Computed values

r2SCAN predicts that Mg₃Cd₃Zn₂O₈ (#25) (-3% (001) biaxial strain) has an average volume per atom of 10.6 Å3/atom.
LDA predicts that Cd3Zn3C2Se2 (Cmm2) (remark: doubtful) has a DOS within ~0.2 eV of E_F of 0.065 states/eV per atom.
PBEsol gives PdPt₂Co₃O₆ (#12) (pressure: 16 GPa) an average volume per atom of 9.5 Å3/atom.
PBEsol gives Al2PAs (R3m) a harmonic mean of the directional hole effective masses of 0.269 m_e, a shear modulus (VRH average) of 42.16 GPa, an E_VRH of 106.7 GPa, an elastic constant C11 of 140.0 GPa and an elastic constant C12 of 47.99 GPa.
PBE gives CoFeN₂ (#115) (+0.8% (001) biaxial strain) an average volume per atom of 9.6 Å3/atom.
PBE predicts that Y₂Cr₅Mn (#160) has a highest spin magnetic moment among all atomic sites of 0.000 μ_B.
SevenNet-0 (machine-learned potential) gives CoAgRu (#107) an average volume per atom of 14.4 Å3/atom.
r²SCAN+rVV10 gives an atomically thin sheet of indium(II) selenide an ionization potential (IP) of 5.67 eV.